Simulation summary

1. bare (0001) β-Si3N4, N atom (bonded to 2 C and Zr) of intact adsorbed Zr(NEtMe)4, adsorbed at a surface density of 0.67 × 10¹⁴ per cm²: r²SCAN+rVV10 (remark: the surface is metastable, as it has a lower form; partly dissociated, with a bond stretched by over 18%) shortest N–C bond length 1.45 Å, max. N-C bond distance 1.46 Å, N–Zr bond length 2.13 Å, z coordinate relative to the highest non-hydrogen atom of the slab without adsorbate 3.2 Å